First-principles data

Compound & Symmetry & Functional & Shear modulus [GPa] & Elastic modulus (E) [GPa] & Poisson's ratio & ρ [g/cc] & Bulk modulus −V(∂P/∂V) [GPa] & Universal anisotropy factor A$_U$ & experiment \\
\hline
Pt$_3$Cu$_2$Zn$_4$ & C2/m & r²SCAN & 47.3 & 130 & 0.37 & 13.1 & 171 & 1.3 & - \\
C$_{12}$H$_8$MnN$_6$O$_5$ & P-1 & r2SCAN+rVV10 & 15.2 & 39.5 & 0.30 & 1.96 & 25.1 & 3.2 & - \\
C20H28CuN10O8 & P-1 & r2SCAN+rVV10 & 6.2 & 16.5 & 0.34 & 1.67 & 16.3 & 2.7 & - \\
Mg4Se3S & Pm-3m & r²SCAN & 48.8 & 118 & 0.21 & 3.84 & 69.1 & 0.02 & - \\
C$_{18}$H$_{18}$CoN$_4$O$_6$ & P-1 & r2SCAN+rVV10 & 7.9 & 21.1 & 0.34 & 1.69 & 19.3 & 5.3 & - \\
ThCr2Si2-type SmCo2Si2 & - & r²SCAN & 104 & 253 & 0.22 & 7.23 & 149 & 0.37 & - \\
CaSn$_2$Se$_3$ & P-3m1 & r2SCAN+rVV10 & 31.7 & 79.7 & 0.26 & 5.29 & 54.8 & 1.6 & - \\
AlW$_2$MoO$_8$ & P2/c & r2SCAN+U & 91.3 & 240 & 0.32 & 7.91 & 214 & 0.39 & - \\
Sc6Rh5Ge & Immm & r²SCAN & 50.8 & 136 & 0.34 & 7.00 & 137 & 0.04 & - \\
Hf$_3$CoN & Cmcm & r²SCAN & 107 & 268 & 0.25 & 13.1 & 180 & 0.14 & - \\
Co4AsP3 & Pm & r²SCAN & 107 & 271 & 0.26 & 7.10 & 187 & 0.12 & - \\
Mn$_2$(SO$_4$)$_3$ & P2$_1$/c & r2SCAN+U & 33.9 & 85.3 & 0.26 & 3.22 & 55.0 & 0.51 & Mn2(SO4)3 (phase not stated): density = 3.24 g/cm³ (specific gravity) \\
YHf$_2$Fe$_9$ & R-3m & r²SCAN & 84.2 & 212 & 0.26 & 9.08 & 147 & 0.09 & - \\
Mg$_3$Rh$_2$ & I4/mmm & r²SCAN & 48.5 & 123 & 0.27 & 5.81 & 81.4 & 1.5 & - \\
LaCrSe$_3$ & Pnma & r²SCAN & 41.3 & 105 & 0.27 & 6.23 & 74.8 & 0.45 & - \\
RuTa$_2$O$_7$F & Cmmm & r²SCAN & 123 & 314 & 0.28 & 7.66 & 239 & 1.4 & - \\
CrW$_2$TeO$_{12}$ & P1 & r²SCAN & 72.9 & 159 & 0.09 & 6.34 & 57.2 & 1.1 & - \\
BaPtCuIn$_5$ & Imm2 & r²SCAN & 31.7 & 81.3 & 0.28 & 8.36 & 61.2 & 0.18 & - \\
Sr$_2$YCu$_2$AlO$_7$ & Ima2 & r²SCAN & 65.2 & 167 & 0.28 & 5.32 & 124 & 0.30 & - \\
Au$_2$O$_3$ & Fdd2 & r²SCAN & 45.5 & 119 & 0.31 & 11.1 & 92.7 & 1.4 & density = 10.61 g/cm³ \\
LaInGaSn & Pmmm & r²SCAN & 31.9 & 81.1 & 0.27 & 7.17 & 59.0 & 0.13 & - \\
RbPrTe$_4$ & P4/nbm & r2SCAN+rVV10 & 17.8 & 44.3 & 0.25 & 5.57 & 27.3 & 1.1 & - \\
CaAuSi$_2$ & P2$_1$/m & r²SCAN & 47.0 & 120 & 0.27 & 6.22 & 87.1 & 0.24 & - \\
ScZr2AuN & P4/mmm & r²SCAN & 98.6 & 245 & 0.24 & 8.44 & 158 & 0.15 & - \\
NiGa$_2$Se$_4$ & P-3m1 & r2SCAN+rVV10 & 23.4 & 58.8 & 0.26 & 5.42 & 36.6 & 1.9 & - \\
Ag$_7$SbSe$_6$ & R3 & r²SCAN & 7.2 & 20.8 & 0.44 & 7.10 & 54.1 & 7.6 & - \\
Ta$_2$NbIr$_3$ & Imma & r²SCAN & 102 & 274 & 0.34 & 17.9 & 273 & 0.87 & - \\
Ca$_3$RhGa$_3$Ge$_2$ & P-62m & r²SCAN & 41.0 & 103 & 0.26 & 5.32 & 69.5 & 0.54 & - \\
MgZn$_2$CrN$_4$ & Pmn2$_1$ & r²SCAN & 65.3 & 172 & 0.32 & 4.74 & 157 & 0.07 & - \\
Sr$_3$Mg$_2$ & P4/mmm & r²SCAN & 11.0 & 27.2 & 0.24 & 2.53 & 17.6 & 1.1 & - \\
MgNi2RhB & P4/mmm & r²SCAN & 89.6 & 230 & 0.28 & 7.12 & 176 & 0.82 & - \\
EuCuIn$_4$ & Cmcm & r²SCAN & 28.8 & 73.6 & 0.28 & 7.96 & 54.9 & 0.33 & - \\